DFT results

r²SCAN run on 3R-copper indium oxide finished: magnetization M = 0.00 Bohr magnetons per atom
r²SCAN run on intermetallic ErMgHg2 (space group #225) finished: volumetric mass density = 11.15 g/cm^3, DOS at the Fermi level = 0.297 per eV per atom
G0W0@r²SCAN run on lutetium monotelluride (space group #187) finished: G0W0 electron lifetime at 2 eV = 6.5 fs, electron inelastic mean free path λ at 2 eV in the G0W0 approximation = 3.3 nm, electron inelastic mean free path λ at 5 eV in the G0W0 approximation = 0.8 nm, G0W0 hole lifetime at 2 eV = 14.2 fs, hole λ_inel (2 eV, G₀W₀) = 4.1 nm
r²SCAN run on barium holmium palladium oxide BaHo2PdO5 (space group #127), temperature: 300 finished: lattice thermal conductivity along [001] at 300 K obtained by solving the BTE with r2SCAN force constants = 3.82 W/m-K
r²SCAN run on lead thorium sulfide Pb2ThS4 (space group #122) finished: volumetric mass density = 7.61 g/cm^3, energy relative to the most stable decomposition products = 77 meV per atom, cohesive energy Ec = 4.64 eV per atom
PBEsol run on A15 Ta3Sb(310) finished: work function Φ = 4.10 eV
r²SCAN+U, at 300 K with vibrations run on AlTiSbO6 (space group P42nm) finished: finite-temperature volume V at 300 K (r²SCAN+U, vibrations included) = 10.39 Å³ per atom
r²SCAN run on Sr8MnGe (space group P63/mmc), (0001) surface finished: specific surface energy = 0.35 J/m^2
r²SCAN run on intermetallic Li5CuBi2 (space group #115) finished: volumetric mass density = 5.97 g/cm^3, energy relative to the most stable decomposition products = 61 meV per atom, cohesive energy Ec = 2.51 eV per atom
HSE06 run on Cd11Ge2Te11 (space group #25) finished: calculated band gap = 0.95 eV
revTPSS run on intermetallic TaW3Cu (space group #129) finished: volumetric mass density = 17.38 g/cm^3, DOS at the Fermi level = 0.44 per eV per atom
r²SCAN+rVV10 run on Ga4SnSb2Te (space group #121) finished: volumetric mass density = 5.51 g/cm^3, energy relative to the most stable decomposition products = 21 meV per atom, cohesive energy Ec = 3.15 eV per atom